RPBE//rev-vdW-DF2 predicts that the reaction Mo(CH2CHCH2)Cp(CO)2* → MoCp(CO)2* + CH2CHCH2* on Mo(110) precovered with 4.6 O per nm² (slab area 1.75 × 10⁻¹⁴ cm² per cell) has an activation barrier from the adsorbed reactant of 0.41 eV.
RPBE//rev-vdW-DF2 predicts that Al(CH3)Cl2(ads) → AlCl2(ads) + CH3(ads) on Rh(100) (remark: the saddle is mainly another motion than the bond's breaking) has an activation barrier from the adsorbed reactant of 0.12 eV and an energy of the transition state relative to the gas-phase reactant of -0.97 eV.
RPBE//rev-vdW-DF2 gives HCOOH* → CHOH* + O* on Ir(111) already carrying 2.9 × 10¹⁴ CH2CHCH2/cm² (slab area 1.03 × 10⁻¹⁴ cm² per cell) (remark: the reactant is unbound in this method, so this means little) an activation barrier from the adsorbed reactant of 1.30 eV.
RPBE//rev-vdW-DF2 gives the surface reaction Ru(acac)2(CO)2* -> Ru(acac)(CO)2* + acac* on the (0001) surface of Ru precovered with 4.4 C2H5 per nm² (1.59 nm² cell, acac: acetylacetonate) (remark: the layer rearranges into a higher form than its reference, and a lower one may exist; the search may have missed a lower arrangement of the layer; a lower path may have been missed; the reactant is unbound in this method, so this means little) an activation barrier from the adsorbed reactant of 1.44 eV.
optB88-vdW//rev-vdW-DF2 predicts that SiCl4(ads) → SiCl3(ads) + Cl(ads) on Si-terminated CoSi2(111), CH2CHCH2-precovered at 6.3 nm⁻² (slab area 1.12 × 10⁻¹⁴ cm² per cell) (remark: the same calculation in rev-vdW-DF2 missed its lab check on clean surfaces' barriers; the surface itself rearranges; the barrier may be too high, as the path starts above the reactants' lowest state; the layer rearranges into a higher form than its reference, and a lower one may exist; the search may have missed a lower arrangement of the layer; the barrier may be too low, as DFT didn't follow the whole path) has an activation barrier from the adsorbed reactant of 2.32 eV.